Simulation summary

r²SCAN+rVV10 run on PbTl₄Te₃ (I4/mcm, No. 140) finished: magnetic moment = 0.0 Bohr magnetons per atom
DFT-r2SCAN run on CaSiN2 (P212121) finished: magnetic moment = 0.0 Bohr magnetons per atom
DFT-r2SCAN run on AuPd₆Na (Fm-3m, No. 225) (remark: the magnetic order is undecided) finished: magnetic moment = 0.1 Bohr magnetons per atom
DFT-HSE06 run on GaAlN2 (Pmc21) finished: magnetic moment = 0.0 Bohr magnetons per atom
DFT-r2SCAN run on In₂Ir (Fddd, No. 70) finished: magnetic moment = 0.0 Bohr magnetons per atom
DFT-r2SCAN run on Sr4Bi2O (P21/c) finished: magnetic moment = 0.0 Bohr magnetons per atom
DFT-r2SCAN run on PtBa₃Te₂ (Fddd, No. 70) finished: magnetic moment = 0.0 Bohr magnetons per atom
r²SCAN+U run on Li2MnZrO4 (I-4m2) finished: magnetic moment = 0.0 Bohr magnetons per atom
DFT-r2SCAN run on Cd2GaTaN4 (I-42m) finished: magnetic moment = 0.0 Bohr magnetons per atom
r²SCAN+rVV10 run on In₄Hg₁₃As₁₂Se₃₆ (C2, No. 5) finished: magnetic moment = 0.0 Bohr magnetons per atom
HSEsol run on reidite (ZrSiO₄) finished: magnetic moment = 0.0 Bohr magnetons per atom
r²SCAN+rVV10 run on Ga₂MgTe₄ (Pc, No. 7) finished: magnetic moment = 0.0 Bohr magnetons per atom